First-principles data

crystal  symmetry  method  result  measured
Li3La5Ti6Nb2O26  P2  DFT-r2SCAN  crystallographic density Dx 5.11 g/cm3; energy above the convex hull of competing phases 32 meV per atom; crystal binding energy relative to isolated atoms 6.66 eV/atom  -
orthorhombic Os4Re3Mo  Pmm2  DFT-r2SCAN  crystallographic density Dx 20.35 g/cm3; crystal binding energy relative to isolated atoms 7.65 eV/atom; electronic density of states at the Fermi level N(EF) 0.707 per eV per atom  -
CoAsS  Pmn21  r2SCAN+rVV10  crystallographic density Dx 6.31 g/cm3; energy above the convex hull of competing phases -80 meV per atom; crystal binding energy relative to isolated atoms 4.23 eV/atom  CoAsS (Pca21): density = 6.33 g/cm³
monoclinic Ti4O7  C2/m  DFT-r2SCAN  crystallographic density Dx 4.20 g/cm3; crystal binding energy relative to isolated atoms 6.77 eV/atom; electronic density of states at the Fermi level N(EF) 0.22 per eV per atom  Ti4O7 (triclinic, P-1): density = 4.32 g/cm³ (X-ray density), cohesive energy = 6.5843 eV per atom (0 K)
tetragonal Zr4Hf3CeO16  I-4m2  DFT-r2SCAN  crystallographic density Dx 7.80 g/cm3; energy above the convex hull of competing phases 47 meV per atom; crystal binding energy relative to isolated atoms 7.52 eV/atom  -
Nb4As3Te2  R3m  optB86b-vdW  crystallographic density Dx 7.71 g/cm3; energy above the convex hull of competing phases 52 meV per atom; electronic density of states at the Fermi level N(EF) 0.54 per eV per atom  -
ScHfAs2  P4/mmm  DFT-r2SCAN  crystallographic density Dx 7.78 g/cm3; energy above the convex hull of competing phases 20 meV per atom; crystal binding energy relative to isolated atoms 5.41 eV/atom; electronic density of states at the Fermi level N(EF) 0.34 per eV per atom  -
kagome-staircase V2Ni3O8  -  r2SCAN+U  crystallographic density Dx 4.85 g/cm3; energy above the convex hull of competing phases -24 meV per atom  density = 4.86 g/cm³ (powder, X-ray density, X-ray and neutron diffraction)
MgHf3N4  Pm-3m  DFT-r2SCAN  crystallographic density Dx 11.37 g/cm3; energy above the convex hull of competing phases -15 meV per atom; electronic density of states at the Fermi level N(EF) 0.14 per eV per atom  -
half-Heusler BiPtLu  -  r2SCAN+rVV10  crystallographic density Dx 13.44 g/cm3; energy above the convex hull of competing phases -169 meV per atom; crystal binding energy relative to isolated atoms 5.51 eV/atom; electronic density of states at the Fermi level N(EF) 0.03 per eV per atom  -
tetragonal SnZn2S4  I-4  DFT-r2SCAN  crystallographic density Dx 4.00 g/cm3; crystal binding energy relative to isolated atoms 3.30 eV/atom  -
orthorhombic ZnSrOSe  Cmcm  rev-vdW-DF2  crystallographic density Dx 5.43 g/cm3; energy above the convex hull of competing phases 74 meV per atom  -
rhombohedral PdZnO3  R-3  r2SCAN+rVV10  crystallographic density Dx 6.96 g/cm3; energy above the convex hull of competing phases 21 meV per atom; crystal binding energy relative to isolated atoms 3.93 eV/atom  -
tetragonal Cu2RhHf  I4/mmm  DFT-r2SCAN  crystallographic density Dx 11.93 g/cm3; energy above the convex hull of competing phases -5 meV per atom; crystal binding energy relative to isolated atoms 5.38 eV/atom; electronic density of states at the Fermi level N(EF) 0.32 per eV per atom  -
ReMn2B  Cmcm  DFT-r2SCAN  crystallographic density Dx 11.63 g/cm3; energy above the convex hull of competing phases -2 meV per atom; crystal binding energy relative to isolated atoms 5.30 eV/atom; electronic density of states at the Fermi level N(EF) 0.32 per eV per atom  -
ZrNiGe  P-62m  DFT-r2SCAN  crystallographic density Dx 7.91 g/cm3; energy above the convex hull of competing phases 98 meV per atom; crystal binding energy relative to isolated atoms 5.50 eV/atom; electronic density of states at the Fermi level N(EF) 0.51 per eV per atom  -